Computed values

Crystal & Space group & Method & Remark & Result \\
\hline
Mg6GaAl & P4/mmm & r²SCAN & metallic, and in good metals electrons carry most of the heat & electronic thermal conductivity by Wiedemann Franz at 300 K 99 W/(m K); bulk over shear modulus 1.84; longitudinal sound speed 5.78 km/s; transverse sound speed 3.24 km/s; mean sound speed 3.61 km/s; Debye temperature 393 K; minimum lattice thermal conductivity 0.91 W/(m K) \\
ZnRu₄Ti₅ & P4/mmm, No. 123 & r²SCAN & metallic, and in good metals electrons carry most of the heat & electronic thermal conductivity by Wiedemann Franz at 300 K 45 W/(m K); bulk over shear modulus 1.91; longitudinal sound speed 6.50 km/s; transverse sound speed 3.61 km/s; mean sound speed 4.02 km/s; Debye temperature 490 K; minimum lattice thermal conductivity 1.3 W/(m K) \\
CuLa₃N₃ & P4/mmm, No. 123 & r²SCAN & metallic, and in good metals electrons carry most of the heat & electronic thermal conductivity by Wiedemann Franz at 300 K 27 W/(m K); bulk over shear modulus 1.92; longitudinal sound speed 5.43 km/s; transverse sound speed 3.01 km/s; mean sound speed 3.35 km/s; Debye temperature 383 K; minimum lattice thermal conductivity 0.94 W/(m K) \\
Ni₇Mn & Fm3̄m, No. 225 & r²SCAN & metallic, and in good metals electrons carry most of the heat & electronic thermal conductivity by Wiedemann Franz at 300 K (PBEsol) 200 W/(m K); bulk over shear modulus 2.00; longitudinal sound speed 6.18 km/s; transverse sound speed 3.38 km/s; mean sound speed 3.77 km/s; Debye temperature 508 K; minimum lattice thermal conductivity 1.5 W/(m K) \\
SnLa₃O & Imm2, No. 44 & r2SCAN+rVV10 & metallic, and in good metals electrons carry most of the heat & electronic thermal conductivity by Wiedemann Franz at 300 K (PBEsol) 6.4 W/(m K); bulk over shear modulus 2.33; longitudinal sound speed 3.66 km/s; transverse sound speed 1.91 km/s; mean sound speed 2.14 km/s; Debye temperature 210 K; minimum lattice thermal conductivity 0.45 W/(m K) \\
WZn7 & Fm-3m & r²SCAN & metallic, and in good metals electrons carry most of the heat & electronic thermal conductivity by Wiedemann Franz at 300 K 55 W/(m K); bulk over shear modulus 2.17; longitudinal sound speed 4.64 km/s; transverse sound speed 2.48 km/s; mean sound speed 2.77 km/s; Debye temperature 339 K; minimum lattice thermal conductivity 0.91 W/(m K) \\
AlCu₂Ca & P6₃/mmc, No. 194 & r²SCAN & metallic, and in good metals electrons carry most of the heat & electronic thermal conductivity by Wiedemann Franz at 300 K 110 W/(m K); bulk over shear modulus 1.76; longitudinal sound speed 5.06 km/s; transverse sound speed 2.87 km/s; mean sound speed 3.19 km/s; Debye temperature 355 K; minimum lattice thermal conductivity 0.84 W/(m K) \\
BaMg2AuSi & I4mm & r²SCAN & metallic, and in good metals electrons carry most of the heat & electronic thermal conductivity by Wiedemann Franz at 300 K 39 W/(m K); bulk over shear modulus 1.78; longitudinal sound speed 4.13 km/s; transverse sound speed 2.34 km/s; mean sound speed 2.60 km/s; Debye temperature 267 K; minimum lattice thermal conductivity 0.58 W/(m K) \\